{"formula": "(0001)-oriented RhNi3 surface", "sg": "P63/mmc", "case": "4.1 Å film", "xc": "SevenNet-0 (machine-learned potential)", "surface energy [J/m2]": 1.74}
{"formula": "(100)-oriented Cs2NiBr5 surface", "sg": "I4mm", "case": "15.0 Å film", "xc": "r2SCAN+rVV10", "remark": "doubtful: it includes the strain energy of another functional's geometry", "surface energy [J/m2]": 0.20}
{"formula": "(110)-oriented ScZrRuIr surface", "sg": "F-43m", "case": "6.8 Å film", "xc": "HSE06", "remark": "doubtful: it includes the strain energy of another functional's geometry", "surface energy [J/m2]": 2.38}
{"formula": "(100)-oriented AlSnS2 surface", "sg": "I4/mcm", "case": "3.9 Å film", "xc": "PBEsol", "surface energy [J/m2]": 0.25}
{"formula": "(010)-oriented ordered Zr0.5Ti0.5Si0.5Ge0.5 surface", "sg": "Pm", "case": "9.2 Å film", "xc": "HSE06", "remark": "doubtful: it includes the strain energy of another functional's geometry", "surface energy [J/m2]": 1.70}
{"formula": "BaMg2As2", "sg": "I4/mmm", "case": "(100) surface, 4.3 Å film", "xc": "PET-OMat-S (machine-learned potential)", "surface energy [J/m2]": 0.52}
{"formula": "(11-20)-oriented Ta4Mo3 surface", "sg": "R3m", "case": "4.5 Å film", "xc": "HSE06", "remark": "doubtful: it includes the strain energy of another functional's geometry", "surface energy [J/m2]": 2.91}
{"formula": "2H-CuAlO2", "sg": "P63/mmc", "case": "(10-10) surface, 9.9 Å film", "xc": "HSE06", "surface energy [J/m2]": 0.96}